Simulation summary

amorphous InGaZnO4 (cooled at 3 K/ps), O atom (bonded to 2 Ga and 2 Zn; 3.37 Å from the defect) at interstitial H (charge -1; as a hydroxyl; nearest metals Ga at 2.2 Å, In at 2.5 Å, Zn at 2.6 Å, Ga at 2.7 Å and Ga at 2.8 Å)
functional: r2SCAN
remark: such values missed their lab check; a learned potential made the glass; it may ionize in a larger cell; metals trap two of the electrons, and in HSE06 such forms are almost never as stable as charge +1; includes a lasting rearrangement of the glass
¹⁷O quadrupolar coupling constant C_Q: 4.39 MHz
quadrupolar asymmetry parameter η$_Q$: 0.38

amorphous InGaZnO_x (In/Ga/Zn molar ratio 1/1/2), O atom (bonded to 2 In, 1 Ga and 1 Zn; to 2 In and 1 Ga without the defect; 2.84 Å from the defect) at an O vacancy holding two H (charge 0; as two H on metals; the missing O was bonded to 2 In and 2 Zn; nearest metals Zn at 1.8 Å, In at 2.2 Å, In at 2.4 Å, Zn at 3.0 Å and Ga at 3.4 Å)
functional: r2SCAN
remark: such values missed their lab check; a learned potential made the glass
¹⁷O quadrupolar coupling constant C_Q: -1.83 MHz
quadrupolar asymmetry parameter η$_Q$: 0.29

amorphous InGaZnO_x (In/Ga/Zn molar ratio 3/1/1), O atom (bonded to 4 In; 3.44 Å from the defect) at interstitial H (charge -1; as a hydroxyl; nearest metals In at 2.5 Å, In at 2.6 Å, In at 2.7 Å, Zn at 2.8 Å and In at 2.8 Å)
functional: LAK on r2SCAN geometries
remark: such values missed their lab check; a learned potential made the glass; metals trap two of the electrons, and in HSE06 such forms are almost never as stable as charge +1; includes a lasting rearrangement of the glass
¹⁷O quadrupolar coupling constant C_Q: 3.18 MHz

amorphous InGaZnO_x (In/Ga/Zn molar ratio 4/1/1), O atom (bonded to 2 In and 1 Ga; 3.95 Å from the defect) at an O vacancy holding one H (charge -1; as H on metal; the missing O was bonded to 4 In; nearest metals In at 1.8 Å, In at 2.0 Å, In at 2.6 Å, In at 2.8 Å and In at 3.4 Å)
functional: HSE06 on r2SCAN geometries
remark: such values missed their lab check; a learned potential made the glass; it may ionize in a larger cell; metals trap two of the electrons, and in HSE06 such forms are almost never as stable as charge +1
¹⁷O quadrupolar coupling constant C_Q: -2.14 MHz

amorphous In-Ga-Zn oxide (In:Ga:Zn = 5:1:6), O atom (bonded to 1 Ga and 2 Zn; 2.79 Å from the defect) at an O vacancy (charge +2; the missing O was bonded to 1 In, 1 Ga and 2 Zn; nearest metals In at 2.2 Å, Zn at 2.6 Å, Zn at 2.8 Å, Ga at 2.9 Å and Zn at 3.0 Å)
functional: LAK on r2SCAN geometries
remark: such values missed their lab check; a learned potential made the glass; the structure isn't a minimum in HSE06
¹⁷O quadrupolar coupling constant C_Q: -3.55 MHz

a-InZnO (In:Zn = 1:3), O atom (bonded to 1 In and 3 Zn; to 1 In and 4 Zn without the defect; 3.10 Å from the defect) at an O vacancy (charge +2; the missing O was bonded to 3 In and 1 Zn; nearest metals Zn at 1.7 Å, In at 2.6 Å, In at 2.7 Å, In at 2.8 Å and Zn at 3.2 Å)
functional: HSE06 on r2SCAN geometries
remark: such values missed their lab check; a learned potential made the glass; includes a lasting rearrangement of the glass
¹⁷O quadrupolar coupling constant C_Q: 1.26 MHz

a-InGaO (In:Ga = 1:2), O atom (bonded to 3 Ga; 2.77 Å from the defect) at interstitial H (charge -1; as H on metal; nearest metals Ga at 1.5 Å, Ga at 2.1 Å, In at 2.8 Å, Ga at 2.8 Å and In at 2.9 Å)
functional: HSE06 on r2SCAN geometries
remark: such values missed their lab check; a learned potential made the glass; usually not the lowest form at this charge
¹⁷O quadrupolar coupling constant C_Q: 5.80 MHz

a-GaZnO (Ga:Zn = 1:2), O atom (bonded to 1 Ga and 3 Zn; 3.01 Å from the defect) at an O vacancy (charge 0; the missing O was bonded to 1 Ga and 2 Zn; nearest metals Ga at 1.5 Å, Zn at 1.6 Å, Zn at 2.0 Å, Ga at 3.1 Å and Zn at 3.6 Å)
functional: r2SCAN
remark: such values missed their lab check; a learned potential made the glass
¹⁷O quadrupolar coupling constant C_Q: -2.02 MHz
quadrupolar asymmetry parameter η$_Q$: 0.34

amorphous Ga$_2$O$_3$ (a-Ga$_2$O$_3$), O atom (bonded to 3 Ga at 1.80 to 1.91 Å), defect-free, quenched sample 4
functional: r2SCAN
remark: such values missed their lab check; a learned potential made the glass
¹⁷O quadrupolar coupling constant C_Q: 5.13 MHz
quadrupolar asymmetry parameter η$_Q$: 0.43

amorphous InGaZnO_x (In/Ga/Zn molar ratio 2/1/1), O atom (bonded to 1 In, 1 Ga and 1 Zn; 3.77 Å from the defect) at interstitial H (charge +1; as a hydroxyl; nearest metals Zn at 2.6 Å, In at 2.6 Å, In at 2.6 Å, Zn at 3.0 Å and Ga at 3.0 Å)
functional: r2SCAN
remark: such values missed their lab check; a learned potential made the glass
¹⁷O quadrupolar coupling constant C_Q: 5.05 MHz
quadrupolar asymmetry parameter η$_Q$: 0.04

amorphous InGaZnO_x (In/Ga/Zn molar ratio 10/1/1), O atom (bonded to 3 In and 1 Ga; 3.41 Å from the defect) at interstitial H (charge +1; as a hydroxyl; nearest metals In at 2.6 Å, In at 2.6 Å, Ga at 2.7 Å, In at 3.1 Å and Zn at 3.2 Å)
functional: HSE06 on r2SCAN geometries
remark: such values missed their lab check; a learned potential made the glass
¹⁷O quadrupolar coupling constant C_Q: 2.31 MHz

a-InZnO (In:Zn = 2:1), O atom (bonded to 3 In and 1 Zn; 3.30 Å from the defect) at interstitial H (charge -1; as a hydroxyl; nearest metals In at 2.5 Å, Zn at 2.6 Å, In at 2.7 Å, In at 2.9 Å and In at 2.9 Å)
functional: r2SCAN
remark: such values missed their lab check; a learned potential made the glass; it may ionize in a larger cell; metals trap two of the electrons, and in HSE06 such forms are almost never as stable as charge +1; includes a lasting rearrangement of the glass
¹⁷O quadrupolar coupling constant C_Q: 2.33 MHz
quadrupolar asymmetry parameter η$_Q$: 0.83

amorphous InGaZnO_x (In/Ga/Zn molar ratio 2/1/2), O atom (bonded to 2 In and 2 Zn at 1.97 to 2.18 Å), defect-free, quenched sample 4
functional: r2SCAN with semicore states
remark: such values missed their lab check; a learned potential made the glass
¹⁷O quadrupolar coupling constant C_Q: -1.82 MHz

amorphous InGaZnO_x (In/Ga/Zn molar ratio 1/4/1), O atom (bonded to 1 In and 2 Ga; 3.21 Å from the defect) at an O vacancy (charge 0; the missing O was bonded to 1 In and 2 Ga; nearest metals Ga at 1.3 Å, Ga at 1.7 Å, In at 2.5 Å, Ga at 3.1 Å and Ga at 3.4 Å)
functional: r2SCAN
remark: such values missed their lab check; a learned potential made the glass
¹⁷O quadrupolar coupling constant C_Q: 5.37 MHz
quadrupolar asymmetry parameter η$_Q$: 0.14

amorphous In-Zn oxide (In:Zn = 1:2), O atom (bonded to 2 In and 2 Zn; 3.27 Å from the defect) at an O vacancy (charge 0; the missing O was bonded to 2 In and 2 Zn; nearest metals In at 1.5 Å, Zn at 1.9 Å, In at 2.6 Å, Zn at 3.0 Å and Zn at 3.0 Å)
functional: LAK on r2SCAN geometries
remark: such values missed their lab check; a learned potential made the glass
¹⁷O quadrupolar coupling constant C_Q: -2.97 MHz

amorphous InGaZnO_x (In/Ga/Zn molar ratio 4/2/3), O atom (bonded to 2 In and 1 Zn at 1.89 to 2.10 Å), defect-free, quenched sample 1
functional: r2SCAN with semicore states
remark: such values missed their lab check; a learned potential made the glass
¹⁷O quadrupolar coupling constant C_Q: 6.14 MHz

amorphous InGaZnO_x (In/Ga/Zn molar ratio 3/2/1), O atom (bonded to 2 In and 1 Zn; 2.92 Å from the defect) at an O vacancy holding one H (charge +1; as H on metal; the missing O was bonded to 3 In and 1 Ga; nearest metals Ga at 2.1 Å, In at 2.2 Å, In at 2.3 Å, In at 2.6 Å and Zn at 3.6 Å)
functional: r2SCAN
remark: such values missed their lab check; a learned potential made the glass
¹⁷O quadrupolar coupling constant C_Q: 5.71 MHz
quadrupolar asymmetry parameter η$_Q$: 0.61

a-InGaO (In:Ga = 3:1), O atom (bonded to 2 In and 2 Ga; 2.90 Å from the defect) at an O vacancy holding one H (charge +1; as H on metal; the missing O was bonded to 2 In and 1 Ga; nearest metals Ga at 1.8 Å, In at 2.6 Å, In at 2.6 Å, Ga at 2.9 Å and In at 3.6 Å)
functional: HSE06 on r2SCAN geometries
remark: such values missed their lab check; a learned potential made the glass
¹⁷O quadrupolar coupling constant C_Q: -3.14 MHz

amorphous InGaZnO_x (In/Ga/Zn molar ratio 1/2/1), O atom (bonded to 2 In and 1 Ga; 2.70 Å from the defect) at interstitial H (charge -1; as a hydroxyl; nearest metals Ga at 2.5 Å, Ga at 2.6 Å, Ga at 2.6 Å, Ga at 2.6 Å and In at 2.6 Å)
functional: LAK on r2SCAN geometries
remark: such values missed their lab check; a learned potential made the glass; metals trap two of the electrons, and in HSE06 such forms are almost never as stable as charge +1
¹⁷O quadrupolar coupling constant C_Q: 3.78 MHz

amorphous InGaZnO_x (In/Ga/Zn molar ratio 2/2/1), O atom (bonded to 1 In, 1 Ga and 2 Zn; 3.90 Å from the defect) at interstitial H (charge -1; as H on metal; nearest metals Zn at 1.8 Å, In at 1.8 Å, Ga at 2.5 Å, Ga at 3.1 Å and In at 3.2 Å)
functional: LAK on r2SCAN geometries
remark: such values missed their lab check; a learned potential made the glass; usually not the lowest form at this charge
¹⁷O quadrupolar coupling constant C_Q: -2.25 MHz

amorphous In-Ga-Zn oxide (In:Ga:Zn = 1:3:6), O atom (neighbours Zn at 1.88 Å (which has 4 O), Zn at 1.99 Å (4 O), Zn at 2.03 Å (4 O), Zn at 2.09 Å (4 O); 3.8 Å from the defect) at an O vacancy (charge 0; the missing O was bonded to 2 Ga and 2 Zn; nearest metals Ga at 1.4 Å, Ga at 1.6 Å, Zn at 2.1 Å, Zn at 2.5 Å and Zn at 3.3 Å)
functional: LAK on r2SCAN geometries
remark: such values missed their lab check; a learned potential made the glass
¹⁷O quadrupolar coupling constant C_Q: 2.02 MHz
quadrupolar asymmetry parameter η$_Q$: 0.64

amorphous InGaZnO_x (In/Ga/Zn molar ratio 3/1/2), O atom (bonded to 3 In and 1 Zn; 3.61 Å from the defect) at an O vacancy holding one H (charge +1; as H on metal; the missing O was bonded to 2 In and 2 Zn; nearest metals Zn at 1.9 Å, In at 2.1 Å, In at 2.9 Å, Zn at 3.1 Å and Ga at 3.1 Å)
functional: HSE06 on r2SCAN geometries
remark: such values missed their lab check; a learned potential made the glass
¹⁷O quadrupolar coupling constant C_Q: -2.06 MHz

a-GaZnO (Ga:Zn = 2:1), O atom (bonded to 1 Ga and 2 Zn at 1.82 to 1.96 Å), defect-free, quenched sample 1
functional: HSE06 on r2SCAN geometries
remark: such values missed their lab check; a learned potential made the glass
¹⁷O quadrupolar coupling constant C_Q: -4.57 MHz

amorphous InGaZnO_x (In/Ga/Zn molar ratio 5/1/3), O atom (bonded to 1 In and 3 Zn; 3.63 Å from the defect) at interstitial H (charge -1; as a hydroxyl; nearest metals Zn at 2.6 Å, In at 2.6 Å, Zn at 3.0 Å, In at 3.0 Å and In at 3.2 Å)
functional: LAK on r2SCAN geometries
remark: such values missed their lab check; a learned potential made the glass; it may ionize in a larger cell; metals trap two of the electrons, and in HSE06 such forms are almost never as stable as charge +1; includes a lasting rearrangement of the glass
¹⁷O quadrupolar coupling constant C_Q: -2.44 MHz